InMe3 adsorbed on fluorinated bixbyite Y2O3(111), with 9.3 F per nm², coverage 0.52 per nm², intact
functional: r²SCAN+rVV10
remark: one of several forms of this termination
sum of the net atomic Bader charges over the adsorbate: -0.07 e
ΔE_vac on adsorption: 0.25 eV

Zn(C2H5)2 adsorbed on Mo(110) precovered with 2.3 acac per nm², 1.75 nm² cell, acac: acetylacetonate
functional: rev-vdW-DF2
remark: it may split as it lands; the layer has a lower arrangement that the search missed
Bader net charge Q_ads: -0.37 e
adsorbate-induced work function change: -0.03 eV
wavenumber of the stiffest harmonic adsorbate mode: 3003 cm-1

SiH3SiH2 adsorbed on a silicon-terminated CoSi2(111) slab precovered with 9.0 chlorine atoms per nm², supercell area of 1.12 nm²
functional: rev-vdW-DF2
remark: the layer rearranges into a higher form than its reference, and a lower one may exist; an adsorbed state may be short-lived; may include a further rebuilding of the surface
Bader net charge Q_ads: 0.10 e
adsorbate-induced work function change: -0.52 eV
wavenumber of the stiffest harmonic adsorbate mode: 2202 cm-1

CH2OH adsorbed on Ir(111) precovered with 1.9 acac per nm², 1.61 nm² cell, acac: acetylacetonate
functional: rev-vdW-DF2
Bader net charge Q_ads: -0.08 e
adsorbate-induced work function change: -0.12 eV
wavenumber of the stiffest harmonic adsorbate mode: 3057 cm-1

GaEt3 adsorbed on fluorinated rutile SnO2(110), with 4.7 terminal F and 4.7 bridging F per nm², molecularly adsorbed at 0.78 per nm²
functional: r²SCAN+rVV10
remark: the gap nearly closes, so it's sensitive to the cell and method; at best metastable, as a reacted form is lower in r2SCAN+rVV10
sum of the net atomic Bader charges over the adsorbate: 0.92 e
ΔE_vac on adsorption: -2.58 eV
adsorbate spin magnetic moment from Hirshfeld partitioning (absolute value): 0.98 μB

CHCC(O)CHCHCC/Rh(100)
functional: rev-vdW-DF2
Bader net charge Q_ads: -0.97 e
adsorption-induced work function change at a coverage of one adsorbate per 1.16 nm²: 0.06 eV
wavenumber of the stiffest harmonic adsorbate mode: 3028 cm-1

SiH3(NiPr2) on the bare aluminum (111) surface, molecularly adsorbed at 0.91 per nm²
functional: r²SCAN+rVV10
remark: some Bader basins are ill defined
sum of the net atomic Bader charges over the adsorbate: -0.09 e

Co(CO)3(NO) adsorbed on bare monoclinic HfO2(-111), coverage 0.76 per nm², intact
functional: r²SCAN+rVV10
sum of the net atomic Bader charges over the adsorbate: -0.18 e
ΔE_vac on adsorption: 0.43 eV